First-principles data

[r2SCAN with spin–orbit coupling] pyrochlore Y2Ge2O7 (space group Fd-3m): spin-splitting energy ΔE (VB) = 0.00 meV, linear spin-splitting coefficient for holes = 0.00 eV Å, conduction-band spin splitting = 0.00 meV, spin-splitting strength α in the conduction band = 0.00 eV Å
[r2SCAN with spin–orbit coupling] Bi2HgO4 (space group C2/m): spin-splitting energy ΔE (VB) = 0.00 meV, linear spin-splitting coefficient for holes = 0.00 eV Å, conduction-band spin splitting = 0.00 meV, spin-splitting strength α in the conduction band = 0.00 eV Å
[r2SCAN with spin–orbit coupling] orthorhombic C₁₃H₁₀Br₂N₂O (space group P2₁2₁2): spin-splitting energy ΔE (VB) = 0.00 meV, conduction-band spin splitting = 0.00 meV
[r2SCAN with spin–orbit coupling] Ca2NbN3 (space group C2/c): spin-splitting energy ΔE (VB) = 0.00 meV, linear spin-splitting coefficient for holes = 0.00 eV Å, conduction-band spin splitting = 0.00 meV, spin-splitting strength α in the conduction band = 0.00 eV Å
[r2SCAN with spin–orbit coupling] 2H-CuGaO₂: spin-splitting energy ΔE (VB) = 0.00 meV, linear spin-splitting coefficient for holes = 0.00 eV Å, conduction-band spin splitting = 0.00 meV, spin-splitting strength α in the conduction band = 0.00 eV Å
[r2SCAN with spin–orbit coupling] rhombohedral LiC₃O₃N₃H₃Cl (space group R3m): spin-splitting energy ΔE (VB) = 0.00 meV, conduction-band spin splitting = 0.00 meV
[r2SCAN with spin–orbit coupling] CsBiBrF3 (space group C2/m): spin-splitting energy ΔE (VB) = 0.00 meV, linear spin-splitting coefficient for holes = 0.00 eV Å, conduction-band spin splitting = 0.00 meV, spin-splitting strength α in the conduction band = 0.00 eV Å
[r2SCAN with spin–orbit coupling] monoclinic NaO₅PZr (space group C2/c): spin-splitting energy ΔE (VB) = 0.00 meV, linear spin-splitting coefficient for holes = 0.00 eV Å, conduction-band spin splitting = 0.00 meV, spin-splitting strength α in the conduction band = 0.00 eV Å
[r2SCAN with spin–orbit coupling] Cs2AgBi (space group Cmcm): spin-splitting energy ΔE (VB) = 0.00 meV, linear spin-splitting coefficient for holes = 0.00 eV Å, conduction-band spin splitting = 0.00 meV, spin-splitting strength α in the conduction band = 0.00 eV Å
[r2SCAN with spin–orbit coupling] MgCl2·10H2O (space group C2/m): spin-splitting energy ΔE (VB) = 0.00 meV, linear spin-splitting coefficient for holes = 0.00 eV Å, conduction-band spin splitting = 0.00 meV, spin-splitting strength α in the conduction band = 0.00 eV Å
[r2SCAN with spin–orbit coupling] monoclinic Cl₇NPTa (space group P2₁/c): spin-splitting energy ΔE (VB) = 0.00 meV, linear spin-splitting coefficient for holes = 0.00 eV Å, conduction-band spin splitting = 0.00 meV, spin-splitting strength α in the conduction band = 0.00 eV Å
[r2SCAN with spin–orbit coupling] monoclinic C₂H₆Br₂S (space group P2₁/c): spin-splitting energy ΔE (VB) = 0.00 meV, linear spin-splitting coefficient for holes = 0.00 eV Å, conduction-band spin splitting = 0.00 meV, spin-splitting strength α in the conduction band = 0.00 eV Å